First-principles data

RuPt (space group P4/mmm, #123), in the unit cell of CoPt; DFT (LDA); average DOS within approximately ±0.2 eV of the Fermi level 1.104 states/eV per atom; mean Fermi speed 5.956 10⁵ m/s
Sr₃ZnO (space group Pm-3m, #221), in the unit cell of Ca₃ZnO; DFT-PBEsol; average DOS within approximately ±0.2 eV of the Fermi level 0.821 states/eV per atom; ħω_p (directional average) 3.513 eV; ⟨ρλ⟩ (orientational average) 15.79 10⁻¹⁶ Ω m²
NiBi₂ (space group C2/m, #12), +1.6% uniaxial strain parallel to [001]; HISS; average DOS within approximately ±0.2 eV of the Fermi level 0.345 states/eV per atom; strain energy 1.198 meV/atom; uniaxial tensile stress (negative in compression) 1.030 GPa
SrZrRh₂ (space group P4/mmm, #123); DFT-PBEsol; average DOS within approximately ±0.2 eV of the Fermi level 0.436 states/eV per atom; mean Fermi speed 4.728 10⁵ m/s; G_VRH 39.22 GPa; E_VRH 104.3 GPa; elastic stiffness constant C11 169.3 GPa; elastic stiffness constant C12 76.84 GPa
Hf₂TiNi (space group P4mm, #99); DFT-r2SCAN; average DOS within approximately ±0.2 eV of the Fermi level 1.038 states/eV per atom; mean Fermi speed 2.413 10⁵ m/s; ħω_p (directional average) 3.594 eV; free-carrier plasma energy in the ab plane 3.746 eV; free-carrier plasma energy in the c direction 3.268 eV; ⟨ρλ⟩ (orientational average) 11.41 10⁻¹⁶ Ω m²
ordered Ta₀.₅Nb₁.₅Se (space group P4mm, #99), under biaxial strain of +3% in the (001) plane; TPSS; average DOS within approximately ±0.2 eV of the Fermi level 0.555 states/eV per atom
Mg₂CoSn (space group P6₃/mmc, #194), +2% axial strain along [11-20] at fixed cross-section; DFT-r2SCAN; average DOS within approximately ±0.2 eV of the Fermi level 0.585 states/eV per atom; strain energy 3.918 meV/atom; uniaxial tensile stress (negative in compression) 3.169 GPa
CsCl-type TiAl; AM05+SOC; average DOS within approximately ±0.2 eV of the Fermi level 1.194 states/eV per atom
Ti₄C₃N (space group Pm-3m, #221); DFT-HSE06; average DOS within approximately ±0.2 eV of the Fermi level 0.163 states/eV per atom; G_VRH 223.9 GPa; E_VRH 533.5 GPa; elastic stiffness constant C11 578.3 GPa; elastic stiffness constant C12 143.3 GPa; elastic stiffness constant C44 228.2 GPa
SnSe (space group P3m1); rVV10 (remark: doubtful: it relaxed to a cell whose proportions differ from the given one's by over 8%); average DOS within approximately ±0.2 eV of the Fermi level 0.070 states/eV per atom
TiFe (space group Cmmm, #65); DFT-r2SCAN (remark: doubtful); average DOS within approximately ±0.2 eV of the Fermi level 0.533 states/eV per atom; spin polarisation in the vicinity of the Fermi level -10.68 %; largest local magnetic moment (spin contribution) 2.174 μ_B
Mg2YSi2 (space group I4/mmm); PBEsol+SOC; average DOS within approximately ±0.2 eV of the Fermi level 0.420 states/eV per atom
ZnCo2Ga (space group Fm-3m); AM05 (remark: doubtful: the average over energy may be far from the value at the Fermi level itself, and can even change the other way); average DOS within approximately ±0.2 eV of the Fermi level 0.607 states/eV per atom
AlB2-type HfB₂ (space group P6/mmm, #191); DFT (LDA); average DOS within approximately ±0.2 eV of the Fermi level 0.096 states/eV per atom
La₂CoNiSe₆ (space group R-3, #148); r2SCAN+rVV10; average DOS within approximately ±0.2 eV of the Fermi level 0.541 states/eV per atom
LaSiAl₃ (space group I4mm, #107), in the unit cell of LaGaAl₃; DFT-r2SCAN; average DOS within approximately ±0.2 eV of the Fermi level 0.397 states/eV per atom; ħω_p (directional average) 4.673 eV; free-carrier plasma energy in the ab plane 4.370 eV; free-carrier plasma energy in the c direction 5.226 eV; ⟨ρλ⟩ (orientational average) 16.02 10⁻¹⁶ Ω m²; ρλ perpendicular to the c-axis 18.51 10⁻¹⁶ Ω m²